DFT results

Rb2LaUSe4 (space group P2/m)
functional: r2SCAN+rVV10
La-site Vzz: 4.45 ×10²¹ V/m²
asymmetry parameter η of the La EFG tensor: 0.22
size of the La NMR quadrupolar coupling CQ: 22.2 MHz
highest-frequency La NQR line: 4.73 MHz

SrMgSbF (space group P4/nmm), Sb-121 Mossbauer data
functional: DFT (r2SCAN)
δ(Sb) relative to InSb: 1.24 mm/s
Mössbauer quadrupole coupling of antimony: -0.79 mm/s
Sb-site Vzz: 1.81 ×10²¹ V/m²
asymmetry parameter η of the Sb EFG tensor: 0.00

Ba3AlGe3 (space group Imm2)
functional: DFT (r2SCAN)
volume per atom: 31.1 Å³/atom

CsKNaBi (space group P-3m1)
functional: r2SCAN+rVV10
ratio of bulk to shear moduli (K/G): 1.53
longitudinal wave speed cL: 2.49 km s⁻¹
speed of sound (transverse waves): 1.47 km s⁻¹
average sound speed v_avg: 1.63 km s⁻¹
ΘD: 139 K
minimum lattice thermal conductivity: 0.25 W/mK

BaSr3F8 (space group Pm-3m)
functional: hybrid DFT (HSE06)
calculated energy gap: 8.62 eV

K5AuO2Br2 (space group Pbam)
functional: r2SCAN+rVV10
4p orbital population per Br atom (occupied states): 5.7
mean energy of the filled bromine 4p states measured from the valence band edge: -3.49 eV

CsSmGeSe4 (space group P212121)
functional: r2SCAN+rVV10
average volume of cesium atoms by Bader partitioning: 39.5 Å^3
average volume of samarium atoms by Bader partitioning: 18.9 Å^3
average volume of germanium atoms by Bader partitioning: 14.6 Å^3
average volume of selenium atoms by Bader partitioning: 35.9 Å^3

Fe2(C2O4)(HPO4)2·4H2O (space group P21/c)
functional: r2SCAN+U+rVV10 shifted to the HSE06 gap
refractive index n (λ → ∞): 1.67
ε∞: 2.78
refractive index at 589 nm: 1.70
optical birefringence (λ → ∞): 0.066
Δn(589 nm): 0.078
constringence: 27

CsInUBr6 (space group P-31c)
functional: r2SCAN+U
average volume of cesium atoms by Bader partitioning: 41.4 Å^3
average volume of indium atoms by Bader partitioning: 32.6 Å^3
average volume of uranium atoms by Bader partitioning: 20.4 Å^3
average volume of bromine atoms by Bader partitioning: 43.3 Å^3

Sc2CuAg (space group P4/mmm)
functional: DFT (r2SCAN)
unscreened Drude plasma frequency ħω_p: 5.33 eV
lowest bulk plasmon energy: 11.89 eV
plasmonic quality factor −ε1/ε2 at 633 nm: 0.37
αs (opaque sample): 41 %
visible light transmission (VLT) through a 10 nm film: 54 %
width of the photon-energy range with hyperbolic dispersion: 0.00 eV

Ta2Ru5B2As (space group P4/mbm)
functional: DFT (r2SCAN)
R(450 nm): 52 %
R(550 nm): 53 %
R(633 nm): 52 %
R(650 nm): 52 %

NiGeAs (space group Pmn21)
functional: DFT (r2SCAN)
Fermi-level DOS projected onto Ni 3d orbitals (per eV per Ni atom): 0.19
Fermi-level DOS projected onto Ge 4s orbitals (per eV per Ge atom): 0.024
Fermi-level DOS projected onto Ge 4p orbitals (per eV per Ge atom): 0.11
Fermi-level DOS projected onto As 4s orbitals (per eV per As atom): 0.021
Fermi-level DOS projected onto As 4p orbitals (per eV per As atom): 0.17

Na2CeUCl8 (space group P2/m)
functional: r2SCAN+U
net magnetic moment μ: 0.33 μB/atom

Cu5O4(PO4)2 (space group P-1)
functional: DFT (r2SCAN)
hole band mass in a direction inclined at 43° to [100]: 1.2 m_e
hole effective mass at 38° from the c* axis: 27 m_e
hole mass mh at 15° off the b-axis: 46 m_e

C14H12N2O6Zn (space group C2/c)
functional: r2SCAN+rVV10
pressure coefficient of the band gap dE_g/dP: -16.7 meV/GPa
calculated band gap volume deformation potential: 0.47 eV
calculated hydrostatic deformation potential of the lowest direct gap (dE/d ln V): 0.50 eV
bulk modulus B: 28.4 GPa

Sc4PtGa3 (space group Pmm2)
functional: DFT (r2SCAN)
elastic constant C11: 106 GPa
elastic constant C12: 83.7 GPa
elastic constant C13: 59.6 GPa
elastic constant C22: 154 GPa
elastic constant C23: 58.7 GPa
elastic constant C33: 183 GPa

BaAu2Ga (space group Pnma)
functional: DFT (r2SCAN)
E_f: -0.63 eV per atom

Ni2Ge (dinickel germanide) (space group P-62m)
functional: DFT (r2SCAN)
E_f: -0.26 eV per atom
expt.: Ni2Ge (Pnma): formation enthalpy = -111 kJ/mol

MnRhAs2 (space group Pmn21)
functional: DFT (r2SCAN)
minimum manganese–arsenic bond distance d_min: 2.46 Å
minimum rhodium–arsenic bond distance d_min: 2.50 Å

Er2Mo3Si4 (space group P21/c)
functional: DFT (r2SCAN)
Fermi-level DOS projected onto Er 5d orbitals (per eV per Er atom): 0.19
Fermi-level DOS projected onto Mo 4d orbitals (per eV per Mo atom): 0.65
Fermi-level DOS projected onto Si 3p orbitals (per eV per Si atom): 0.068

In(SO4)(OH) (space group C2/c)
functional: DFT (r2SCAN)
5s orbital population per In atom (occupied states): 0.5
mean energy of the filled indium 5s states measured from the valence band edge: -6.34 eV
5p orbital population per In atom (occupied states): 0.8
mean energy of the filled indium 5p states measured from the valence band edge: -5.01 eV
1s orbital population per H atom (occupied states): 0.3
mean energy of the filled hydrogen 1s states measured from the valence band edge: -5.23 eV

C18H13BF2N2O3 (space group P-1)
functional: r2SCAN+rVV10
volume per atom: 9.4 Å³/atom

Mg2Ni3P (space group R-3m)
functional: DFT (r2SCAN)
shear modulus: 79.4 GPa
tensile modulus: 201 GPa
negative ratio of transverse to axial strain: 0.27
D_calc: 5.61 g/cc
bulk modulus B: 143 GPa
universal anisotropic index: 0.15

alpha-CrPO4-type SrCo2Fe(PO4)3
functional: r2SCAN+U
average volume of strontium atoms by Bader partitioning: 18.0 Å^3
average volume of cobalt atoms by Bader partitioning: 9.2 Å^3
average volume of iron atoms by Bader partitioning: 7.5 Å^3
average volume of phosphorus atoms by Bader partitioning: 2.8 Å^3
average volume of oxygen atoms by Bader partitioning: 14.3 Å^3

SrCa2LaAu4 (space group R-3m)
functional: DFT (r2SCAN)
real part of the dielectric constant at a wavelength of 633 nm: -8.2
imaginary part of the dielectric function at 633 nm: 6.7

Ti2PdIn (space group P21/m)
functional: DFT (r2SCAN)
plasma energy: 3.22 eV
r.m.s. Fermi speed: 3.57 ×10⁵ m/s
electrical resistivity times electron MFP: 18.1 ×10⁻¹⁶ Ω m²
plasma frequency along the direction where it is lowest: 2.06 eV
largest principal plasma frequency: 4.40 eV
ρ0λ along the best axis: 10.3 ×10⁻¹⁶ Ω m²

K6OS2 (space group P21/c)
functional: r2SCAN+rVV10
3p orbital population per K atom (occupied states): 6.0
mean energy of the filled potassium 3p states measured from the valence band edge: -13.65 eV
2p orbital population per O atom (occupied states): 5.4
mean energy of the filled oxygen 2p states measured from the valence band edge: -0.14 eV
3p orbital population per S atom (occupied states): 5.3
mean energy of the filled sulfur 3p states measured from the valence band edge: -0.98 eV

Rb2La2IrO7 (space group R-3c)
functional: DFT (r2SCAN)
absolute local spin moment on Ir including SOC: 1.10 μ_B

AgZnRhF6 (space group P-31c)
functional: DFT (r2SCAN)
mh* (ab plane): 5.6 m_e
hole eff. mass (c direction): 2.9 m_e

LaNb2Ru2 (space group I4/mmm)
functional: DFT (r2SCAN)
Fermi-level DOS projected onto La 5d orbitals (per eV per La atom): 0.65
Fermi-level DOS projected onto La 4f orbitals (per eV per La atom): 0.069
Fermi-level DOS projected onto Nb 4d orbitals (per eV per Nb atom): 0.86
Fermi-level DOS projected onto Ru 4d orbitals (per eV per Ru atom): 0.45

SrCaAu2Ge2 (space group P-3m1)
functional: DFT (r2SCAN)
R(450 nm): 53 %
R(550 nm): 46 %
R(633 nm): 55 %
R(650 nm): 56 %

Co5NiPt4 (space group Pmmm)
functional: DFT (r2SCAN)
bulk modulus B: 226 GPa